According to DFT-PBEsol, NbO<sub>5</sub>Ta [P2/m, no. 10] (biaxially strained by -1.5% in the (100) plane, cell otherwise fixed) has a mean distance to the nearest neighbour of 1.856 Å, a shortest distance from Ta to its first shell of neighbours of 1.818 Å and a longest distance from Ta to its first shell of neighbours of 2.053 Å.

According to DFT-PBEsol, FeNi<sub>3</sub>Zr<sub>2</sub> [R-3m, no. 166] has a net moment of 0.17 μB/atom.